First-principles data

| compound | symmetry | system | functional | remark | result | experiment |
|---|---|---|---|---|---|---|
| gas-phase conversion of TiBr₂Cl₂ to TiBrCl₃ via protonolysis by HCl with release of HBr | - | - | PW6B95-D3(BJ)//ωB97X-D3(BJ) | the same calculation in ωB97M-V missed its lab check on transition metals' reaction enthalpies | enthalpy of reaction at 298 K 1.4 kJ mol⁻¹ | - |
| TaC | Fm-3m | Y on Ta's site | RPBE on r2SCAN geometries | not checked against measurements | dissolution energy of Y with elemental bulk Y and Ta as reference states 0.61 eV | - |
| baddeleyite-type HfO₂ | - | Sc substituting for Hf next to Cu at an interstitial site, charge +1, spin 1/2, about C1 symmetry, nucleus: O with 1 Cu at 1.90 Å, 2 Hf at 2.10 to 2.17 Å and 1 Sc at 2.22 Å, 1.9 Å from the atom with the most spin | HSE06 | - | Np↑ − Np↓ in the atom's PAW sphere 0.077 electrons | - |
| sinoite (Si₂N₂O) | - | Mn substituting for Si, charge +1, spin 1, about C1 symmetry, nucleus: N with 1 Mn at 1.76 Å and 2 Si at 1.76 Å, 1.76 Å from the atom with the most spin, the lower in isotropic coupling's size of 2 such | r2SCAN on HSE06 geometries | the sign means little, as η is near 1 | ¹⁴N nuclear quadrupole coupling constant 1.52 MHz | - |
| wurtzite AlN alloyed with Mg and Zr at 16.7% and 16.7% of the cation sites, respectively | - | (0001) film with εxx = εyy = -3% in the film plane, one Al₃₂Mg₈Zr₈N₄₈ SQS supercell, all dipoles reversed together via the layered hexagonal structure | LDA | the same calculation in r2SCAN+rVV10 missed its lab check; real films switch at far lower fields | forward intrinsic coercive field (maximum-slope estimate from the switching path) 35.7 MV/cm; backward-switching intrinsic Ec, from the steepest gradient of the energy–polarization path 34.9 MV/cm | - |
| ordered ZnSe₀.₂₅S₀.₇₅ | P-43m | Ge substituting for S, ordered phase of the alloy | DD-RSH-CAM | - | shortest Ge–S separation, defect charge +4 2.44 angstrom; off-center distance of the Ge dopant, charge state +4 1.76 angstrom; shortest Ge–Zn separation, defect charge +1 2.53 angstrom; off-center distance of the Ge dopant, charge state +1 0.14 angstrom; shortest Ge–Zn separation, defect charge 0 2.48 angstrom; off-center distance of the Ge dopant, charge state 0 0.00 angstrom | - |
| amorphous Al₂O₃ film on amorphous InGaZnO₄ | - | In atom (bonded to 5 O at 2.04 to 2.32 Å; 3.2 Å from the defect's centre; 0.9 Å into the amorphous InGaZnO4 from the interface) at an O vacancy with added N (charge +4; spin moment 1 μB; 3.4 Å into the amorphous InGaZnO4 from the interface) in a stack | HSE06 ΔSCF | atoms' shifts narrowly missed their lab check; one small model of the interface; the mean of any spin-split line; includes a wider rearrangement of the stack; an unsure alignment; atoms move off their sites; the defect has rebonded away from its first site | In 3d binding energy shift relative to the average inside the defect-free amorphous InGaZnO₄ 1.32 eV | - |
| amorphous SiO₂ film with TiN(001) top and bottom electrodes and 1.7 × 10¹⁴ cm⁻² of extra oxygen | - | N atom (bonded to 6 Ti at 2.02 to 2.15 Å; 3.0 Å from the defect's centre; 4.2 Å into the electrode from the electrode's other outer plane) at O on N's site (4.2 Å into the electrode from the electrode's outer plane) in a stack | r2SCAN ΔSCF | atoms' shifts narrowly missed their lab check; one small model of the interface | N 1s BE (vs. EF, calibrated to one measured line) 397.38 eV; N 1s core-level shift relative to the mean binding energy inside the defect-free electrode 0.15 eV | - |
| the reaction Ti(N(CH3)2)3(Cp)* → Ti(cyclo[CCHCHCHCH])(N(CH3)2)3* + H* on Si-terminated C54-TiSi2(111) precovered with 7.7 CH3 per nm² | - | 1.82 nm² cell | RPBE//rev-vdW-DF2 | the barrier may be too high, as the path starts above the reactants' lowest state; the surface itself rearranges; the layer rearranges into a higher form than its reference, and a lower one may exist | transition-state energy referenced to the vapor-phase reactant 5.87 eV | - |
| amorphous mixed oxide of indium, gallium and zinc in the atomic proportions 1:1:2 | - | O atom (neighbours Ga at 1.83 Å (which has 4 O), In at 2.03 Å (4 O), In at 2.14 Å (6 O); 4.2 Å from the defect) at an O vacancy holding one H (charge 0; as H on metal; the missing O was bonded to 1 In and 2 Zn; nearest metals Zn at 1.7 Å, Zn at 2.0 Å, In at 2.3 Å, Zn at 3.0 Å and Zn at 3.1 Å) | r²SCAN | not checked against measurements; a learned potential made the glass; this form is never the stable one in HSE06 | isotropic component of the ¹⁷O hyperfine tensor -36.6 MHz; ¹⁷O hyperfine principal value (smallest in magnitude) -24.7 MHz; intermediate-magnitude ¹⁷O A-tensor principal component -25.0 MHz; largest-magnitude ¹⁷O A-tensor principal component -60.0 MHz | - |
| Nb | Im-3m | interstitial Li (Liᵢ) diffusion | r²SCAN | - | Bader charge on Li at the saddle point 0.76 e; magnetic moment of Li at the transition state 0 Bohr magnetons; transition-state relaxation volume 15.1 Å³; d_min(Li-Nb) at the TS 2.19 angstrom | - |
| the aqueous equilibrium [Mn(C2H3O2)(H2O)4]⁺ + C2H3O2⁻ ⇌ [Mn(C2H3O2)2(H2O)3] + H2O | - | ligand, in any protonation state: acetate | r2SCAN-D4/SMD//B3LYP-D4 with 12 explicit outer waters | the same calculation in ωB97M-V/SMD missed its lab check; the method's mean absolute error on like measurements is 2.9 log units; a structure keeps a stray imaginary mode | lg K for complex formation at 25 °C 2.7 | - |
| isolated Bi adatom at the B-type step (triangular microfacet) on Hf(0001) | - | - | r2SCAN+rVV10 | this method missed its lab check on metal adatoms; the slab's magnetism may be an artefact | step-foot adsorption energy, E_ads = E(slab+atom) − E(slab) − E(atom) -4.780 eV | - |
| clean distorted cubic TaN(100) surface with an adsorbed In_3 cluster | - | lowest total energy among the structures sampled, no cluster-surface reaction | r2SCAN+rVV10 | this method missed its lab check; the slab's magnetism may be an artefact; a soft, vacancy-free slab, unlike the real crystal | island binding energy per atom with respect to well-separated adatoms (> 0 if bound) 0.24 eV; detachment energy of one atom to an isolated adatom 0.43 eV; binding energy per atom relative to free atoms (positive = bound) 2.70 eV | - |
| unhydroxylated α-quartz SiO₂(0001) terminated by siloxane bridges | - | one impact of a neutral 25 eV Ne atom, incident along the normal, aimed at a point 0.1 Å from the highest Si atom, on a line that passes 1.57 Å from O at the top and 1.51 Å from O 0.1 Å below the top, slab at 0 K, depths below the host's highest atom, negative above it | r2SCAN molecular dynamics | one trajectory, not a mean | E_kin of the slab at 0.8 fs 0.00 eV; E_kin of the slab at 5 fs 0.00 eV; E_kin of the slab at 9.3 fs 0.01 eV; E_kin of the slab at 14.5 fs 0.86 eV; E_kin of the slab at 17.5 fs 4.82 eV; E_kin of the slab at 27 fs 11.83 eV | - |
| pristine Mo(110) slab | - | band of the bend of CH bonded to two C and three Mo (mixed with the C-C stretch of C bonded to three C and Mo; the 4th highest in wavenumber of 4 such; one mode per cell) at the reacting site after the step Pt(MeCp)Me3 → Pt(MeCp)Me2* + Me*, slab model with a cell area of 1.1 nm² | r2SCAN+rVV10 | such values missed their lab check in r2SCAN+rVV10; other bonds also changed, which the equation doesn't show; the product may have lower forms | ν̃_harm 920 cm-1 | - |
| amorphous GaZnO_x (Ga/Zn = 5/1) | - | O atom (bonded to 2 Ga and 2 Zn; 2.96 Å from the defect) at an O vacancy (charge +2; the missing O was bonded to 3 Ga; nearest metals Ga at 2.0 Å, Ga at 2.2 Å, Ga at 2.2 Å, Ga at 3.1 Å and Ga at 3.6 Å) | r²SCAN | such values missed their lab check; a learned potential made the glass; the sign means little, as η is near 1 | ¹⁷O quadrupolar coupling constant C_Q 3.59 MHz; ηQ 0.90 | - |
| the reaction Ru(dmbd)(CO)3* → Ru(CH3C(CH)C(CH2)CH3)(CO)3* + H* on Ru(10-15) precovered with 1.2 dmbd per nm² | - | 1.69 nm² cell, dmbd: 2,3-dimethylbutadiene | rev-vdW-DF2 | this method missed its lab check on clean surfaces' barriers | transition-state energy referenced to the vapor-phase reactant -3.65 eV | - |
| bixbyite-structured Y₂O₃ (111) surface without adsorbates | - | etch step *OH + *OH → *O + H2O(g) (H2O forming from OH and a neighbouring OH; once the site has reacted with 2 HCl), lateral cell size: 1.94 nm² | transition-state theory on r2SCAN+rVV10 | not checked against measurements; the initial surface may have a lower form; the products lie above the transition state; the saddle may be that of another motion | log10 of the first-order rate constant (s⁻¹) for crossing the reaction barrier at 25 °C -24.3; log10 of the first-order rate constant (s⁻¹) for crossing the reaction barrier at 250 °C -8.1; log10 of the first-order rate constant (s⁻¹) for crossing the reaction barrier at 600 °C 0.5 | - |
| cubic BAs | F-43m | interstitial C (Cᵢ) diffusion, path: the lowest for long-range travel, charge -2 | r²SCAN | a rival form or path lies close; an unconfirmed saddle; not checked against measurements | Em(ΔV/V0 = -1.5%, hydrostatic strain) 1.473 eV; Em(ΔV/V0 = +1.5%, hydrostatic strain) 1.478 eV; activation energy for migration in the most favorable orientation, (001) biaxial strain of -2% 1.833 eV; activation energy for migration in the most favorable orientation, (001) biaxial strain of +2% 1.605 eV; minimum hopping barrier among orientations at ε = -1% under uniaxial stress σ ∥ [110] 1.518 eV; minimum hopping barrier among orientations at ε = +1% under uniaxial stress σ ∥ [110] 1.489 eV | - |
| the aqueous cleavage of the Si-N bond of Si(NH2)2(OH)-NHSiH3 (a cluster model of silicon nitride) by HF2⁻ | - | 1 further explicit water, etchant at 1 mol/L, associative path | ωB97M-V/C-PCM//B3LYP-D4 | this method missed its lab check; with so few waters the separated reactants lie too high, so the etchant seems too reactive | reactant-complex free energy at 25 °C, referenced to the free reactants 18.7 kJ mol⁻¹; Gibbs free energy of the first transition state (Si-F bond formation) relative to the separated reactants at 25 °C 61.3 kJ mol⁻¹; G_rel of the 1st intermediate (adduct, T = 25 °C, referenced to separated reactants) -5.9 kJ mol⁻¹; relative Gibbs energy of TS2 (hydrogen transfer, 25 °C, separated reactants as zero) 67.7 kJ mol⁻¹; ΔG(separated reactants → adduct Int2) at 25 °C 68.1 kJ mol⁻¹; ΔG‡ for H transfer via TS3 measured from the separated reactants at 25 °C 69.0 kJ mol⁻¹ | - |
| single Al adatom at an Cu-substituted A-type step of Al(111), with every second edge atom replaced by Cu | - | - | transition-state theory on r2SCAN+rVV10 | this method missed its lab check on barriers; the added element's arrangement is assumed; the prefactor is assumed, and may be tenfold off; only a scale, as the barrier is under 3 kT | single-path rate of adatom descent at the step via atomic exchange at 25 °C 3.2e+12 s⁻¹; single-path rate of adatom descent at the step via atomic exchange at 100 °C 3.2e+12 s⁻¹; single-path rate of adatom descent at the step via atomic exchange at 250 °C 3.2e+12 s⁻¹; single-path rate of adatom descent at the step via atomic exchange at 400 °C 3.2e+12 s⁻¹ | - |
| a Si dangling bond (backed by two Si and one O) near the interface of HfO2 on Si(001) | - | 0.6 Å into the Si from interface 2, the lower (001) face of Si against HfO2, total charge 0, reaction: among the atoms of Si-F + H2O, a step that breaks Si-F, Hf-O, O-Hf, Hf-O and O-H and forms Si-O, O-Hf, O-H, Hf-F and Hf-O | HISS | one path at one site in one model; an end point may not be fully relaxed; not checked against measurements | initial-state energy relative to the isolated neutral passivated site and gas-phase H₂O -0.92 eV | - |
| hydroxylated β-Ga2O3(010), with 5.8 terminal OH and 5.8 bridging OH per nm² | - | reaction O-H* + O-ZnEt* → (O)2Zn* + C2H6 (later ligand exchange; following O-H* + ZnEt2 → O-ZnEt* + C2H6; the grafted Zn is bonded to one O and two OH of the surface), 1.37 nm² cell | RPBE//r2SCAN+rVV10 | r2SCAN+rVV10 missed its lab check on barriers; a higher saddle may lie on the way | reaction barrier 1.51 eV; barrier for the back reaction of the adsorbed products 1.76 eV | - |
| β-Si3N4(10-10) with 4.5 NH2 and 4.5 NH per nm² | - | etch step (*N)2SiF2 + HF(g) + HF(g) → (*N)SiF3 + *NH + HF(g) (HF breaking the Si-N back bond, with a second HF as the proton's relay; once the site has reacted with 1 HF), 1.32 nm² cell | r2SCAN+rVV10 | - | position of the slab's highest occupied electronic level after the step and loss of any gaseous product (vacuum level set to zero) -5.08 eV; lowest unoccupied energy level of the slab relative to vacuum after the reaction step and removal of any gaseous product -0.97 eV; Δμ⊥ per cell (outward positive, post-step minus pre-step surface, any gas product gone) -0.08 e Å | - |
| PtAl₂ | Fm-3m | Ar bound to the Pt vacancy, nearest neighbors of Ar: 8 Al | r²SCAN | rough, from a coarse k-mesh | relaxation volume 28.6 Å³ | - |
| amorphous GaZnO_x (Ga/Zn = 1/2) | - | O atom (bonded to 1 Ga and 3 Zn at 1.87 to 2.14 Å), defect-free quenched configuration #5 | LAK on r2SCAN geometries | such values missed their lab check; a learned potential made the glass | ¹⁷O quadrupolar coupling constant C_Q 2.20 MHz | - |
| amorphous mixed oxide of indium, gallium and zinc in the atomic proportions 10:1:1 | - | O atom (neighbours Zn at 1.99 Å (which has 4 O), In at 2.10 Å (6 O), In at 2.11 Å (6 O), In at 2.21 Å (4 O); 2.76 Å from the defect) at an O vacancy holding one H (charge -1; as H on metal; the missing O was bonded to 4 In; nearest metals In at 2.0 Å, In at 2.0 Å, In at 2.5 Å, In at 2.5 Å and Zn at 3.4 Å) | r²SCAN | not checked against measurements; a learned potential made the glass; it may ionize in a larger cell; metals trap two of the electrons, and in HSE06 such forms are almost never as stable as charge +1; without the cell's charged background, about 0.2 eV higher per unit of positive charge; with the core hole its sign may differ | initial-state chemical shift of the O 1s binding energy from its mean in the defect-free film -0.14 eV; O 1s BE shift (initial state only, same atom, defective minus pristine) -0.50 eV | - |
| the gas-phase dissociative ionization e⁻ + TiCl3(hfac) → TiCl3 + hfac⁺ (rearranged) + 2 e⁻ | - | hfac: hexafluoroacetylacetonato | ωB97M-V//ωB97X-D3(BJ) | not checked against measurements | thermochemical reaction threshold ΔE(0 K) 13.50 eV | - |
| (Mg, W)-codoped t-HfO₂ (P42/nmc) with dopants on 6.25% and 6.25% of cation sites, respectively | - | unstressed, disorder represented by a single Hf₂₈Mg₂W₂O₆₄ quasirandom cell | r2SCAN+rVV10 | the tetragonal cell is distorted, and is tetragonal only on average | mass density ρ 10.053 g/cc; effective polar phonon frequency 207 cm-1 | - |
| H/Si(100)-(2×1) at 1 ML coverage (one H on each dimerized Si) | - | band of the bend of BH bonded to B and Si (the higher in wavenumber of 2 such; one mode per cell) at the reacting site after the step Si-H* + B2H6 → Si-B2H5* + H2, slab model with a cell area of 1.2 nm² | rev-vdW-DF2 | not checked against measurements; the product may have lower forms | IIR per cell (E ⊥ surface) 9.9 km/mol | - |
| MgAl2O4 | Fd-3m | spinel structure | PBEsol | - | lattice constant a 8.107 angstrom | a = 8.083 Å (face-centred cubic) |